Calculated properties

Task: estimate the ωB97M-V//ωB97X-D3(BJ) result for gaseous ZrCl(OtBu) (name: (tert-butoxo)chlorozirconium) (remark: not checked against measurements; a ground state's spin is unsure).
Answer: ionization energy (adiabatic) 6.21 eV

Task: estimate the ωB97M-V//ωB97X-D3(BJ) result for gaseous As(tBu)Cl (name: (tert-butyl)chloroarsenic) (remark: not checked against measurements).
Answer: ionization energy (adiabatic) 7.79 eV

Task: estimate the PBE0-D3(BJ)//ωB97X-D3(BJ) result for gaseous NiCl2 (name: nickel dichloride) (remark: not checked against measurements; a ground state's spin is unsure).
Answer: ionization energy (adiabatic) 11.26 eV

Task: estimate the ωB97M-V//ωB97X-D3(BJ) result for gaseous SiBr (name: bromosilylidyne radical).
Answer: ionization energy (adiabatic) 7.10 eV